First-principles data

1. MgHg$_2$PbS$_4$ (space group P3m1): PBE+D3 (remark: doubtful: it includes the strain energy of another functional's geometry) formation energy per atom -0.75 eV per atom
2. In$_2$GaAlSe$_6$ (space group Cm): PBE+D3(BJ) electron effective mass 0.26 m_e
3. orthorhombic lead hafnate (space group Pbam): PBE longest Hf bond length in the first coordination shell 2.174 Å
4. AgCu$_3$Co$_2$Sn$_2$ (space group R3m): PBEsol average DOS within approximately ±0.2 eV of the Fermi level 0.588 states/eV per atom, DOS spin polarization near E$_F$ -28.45 %, max. atomic spin moment m$_s$ 0.801 μB
5. CaIrO3-type gallium(III) oxide: PBE (remark: doubtful: it includes the strain energy of another functional's geometry) ΔE (vs. C2/m phase) 217.1 meV/atom
6. AuSn$_2$ (space group I4/mmm), -3.6% biaxial strain in the (001) plane: PBEsol (remark: doubtful: the k-mesh, or the interpolation on it, may be too coarse) average DOS within approximately ±0.2 eV of the Fermi level 0.359 states/eV per atom, Fermi velocity averaged over the Fermi surface 9.378 10⁵ m/s
7. alpha-quartz germania: LAK (remark: doubtful) harmonic mean of the directional hole effective masses 4.883 m_e
8. Ta$_2$Re$_2$S$_5$Te$_3$ (space group Cm): PBE+D3(BJ) crystallographic density D$_x$ 8.726 g/cm3, avg. NN distance r$_{NN}$ 2.486 Å, a-axis lattice constant 26.39 Å, cell parameter along the b axis 3.303 Å, length of lattice vector c 5.692 Å, conventional unit cell angle β 101.4 degrees
9. ScInN$_2$ (space group Pna2$_1$): PET-MAD-S 1.6+D3(BJ) (machine-learned potential) volume 14.8 Å3/atom
10. W$_2$MoCrC$_4$ (space group Pmm2), Pmm2 order with 22% unlike pairs: LDA (remark: doubtful: it includes the strain energy of another functional's geometry) energy relative to the Pmm2 ordering with 44% unlike pairs 0.521 meV/atom
11. Cd$_5$S$_2$SeTe$_2$ (space group R3m), -2.25% uniaxial strain along [0001], other dimensions held: PBEsol (remark: doubtful: the gap is so narrow that the bands may be crossed or inverted) calculated VBM–CBM gap 0.06 eV
12. HfZr$_3$O$_8$ (space group P$\bar{4}$m2), +1.6% biaxial strain in the (001) plane: GW (G0W0 from PBE) calculated minimum direct band gap 5.428 eV
13. BaSrZr$_2$O$_6$ (space group Pmm2), -1% uniaxial strain along [010]: r2SCAN electron effective mass 0.70 m_e
14. PbSrHfSnO$_6$ (space group P4/mmm): vdW-DF-C09 electron effective mass 0.39 m_e
15. CoRh$_4$Al$_5$ (space group P4/m): PET-OMat-S (machine-learned potential) volume 13.2 Å3/atom
16. PdAu$_4$Cu$_3$Sn$_4$ (space group C2/m): LDA formation energy per atom -0.18 eV per atom